We ran r2SCAN+D3(BJ) on H₂TeO₄ [P2₁2₁2₁, #19] (-2.25% biaxial strain parallel to (001)) and found that its longest H–neighbour distance in the first coordination sphere is 1.009 angstrom and its ε_zz (z normal to the (001) plane) is 2.348 %.
We ran GGA-PBE on α-HFeO₂ (+3% biaxial strain parallel to (010)) and found that its longest H–neighbour distance in the first coordination sphere is 0.985 angstrom and its ε_zz (z normal to the (010) plane) is -1.321 %.
When TiOHCl [Pmm2, #25] (+0.8% biaxial strain parallel to (001)) is calculated with GGA-PBEsol, the longest H–neighbour distance in the first coordination sphere is 0.995 angstrom and the ε_zz (z normal to the (001) plane) is -0.520 %.
We ran GGA-PBEsol on ScAlTe₂H₂ [Pmm2, #25] and found that its longest H–neighbour distance in the first coordination sphere is 1.899 angstrom.